## orthorhombic SnZnSe2 in Pmmn, V_Zn (q = 0) center, 32-atom cell, from the pure elements
GGA-PBEsol results
E_f: 0.8 eV

## monoclinic Cd6SSeTe4 in Cm, V_Cd (q = 0) center (site 2 of 6), 24-atom cell, from the pure elements
r²SCAN results
E_f: 3.0 eV

## hexagonal SrHf3As4 in P63/mmc, V_As (q = 0) center (next to 6 Hf), 48-atom cell, from the pure elements
r²SCAN results
E_f: 3.2 eV

## rhombohedral InAl2N3 in R3, Al_In (q = 0) center (site 2 of 2), 24-atom cell, from the pure elements
r²SCAN+D4 results
E_f: -3.4 eV